Computed values

According to HSE06, BiCdInCl₆ (#149) has a lattice constant a of 6.995 Å, a lattice constant c of 7.026 Å, a density of 3.619 g/cm³, a mean distance to the nearest neighbour of 2.729 Å and a mean distance from Cl to its 2 nearest neighbours of 2.689 Å.
At the PBEsol level, AgTbTe₂ (#113) shows a lattice constant a of 6.962 Å, a lattice constant c of 9.407 Å, a density of 7.605 g/cm³ and a mean distance to the nearest neighbour of 2.889 Å.
According to r2SCAN+D3(BJ), PdSe₂Br₆ (#2) (P = 1 GPa) has a lattice constant a of 4.236 Å, a lattice constant b of 7.313 Å, a lattice constant c of 8.752 Å, a density of 4.803 g/cm³, a mean distance to the nearest neighbour of 2.371 Å and a shortest distance from Pd to its first shell of neighbours of 2.410 Å.
At the r²SCAN level, AlNiPtCo₂Si (#24) ((100)-plane biaxial strain: -0.5%) shows a lattice constant a of 5.435 Å, a lattice constant b of 5.449 Å, a lattice constant c of 10.76 Å, a density of 8.897 g/cm³, a mean distance to the nearest neighbour of 2.309 Å and a shortest distance from Al to its first shell of neighbours of 2.337 Å.
At the r²SCAN level, NbKO₃ (#38) shows a lattice constant a of 3.966 Å, a lattice constant b of 5.716 Å, a lattice constant c of 5.742 Å, a density of 4.593 g/cm³, a mean distance to the nearest neighbour of 2.071 Å and a mean distance from Nb to its 6 nearest neighbours of 2.018 Å. Experiment gives it a = 4.007 Å (perovskite, on the paper's own axes) and a density of 4.59 g/cm³ (298 K).
At the HSE06 level, ordered LiSe₀.₇₅S₀.₂₅ (#156) shows a lattice constant a of 4.134 Å, a lattice constant c of 10.04 Å, a density of 3.315 g/cm³, a mean distance to the nearest neighbour of 2.514 Å, a shortest distance from Li to its first shell of neighbours of 2.586 Å and a longest distance from Li to its first shell of neighbours of 2.737 Å.
At the r²SCAN level, Ga₂ZnMgBa (#119) (-1% strain applied along the [110] axis) shows a lattice constant a of 4.559 Å, a lattice constant c of 11.35 Å, a density of 5.157 g/cm³, a mean distance to the nearest neighbour of 2.842 Å, a shortest distance from Ga to its first shell of neighbours of 2.631 Å and a longest distance from Ga to its first shell of neighbours of 2.741 Å.
According to r²SCAN, ZnNiLa₂C (#123) has a lattice constant a of 5.394 Å, a lattice constant c of 3.632 Å, a density of 6.504 g/cm³, a mean distance to the nearest neighbour of 2.455 Å and a mean distance from C to its 2 nearest neighbours of 1.816 Å.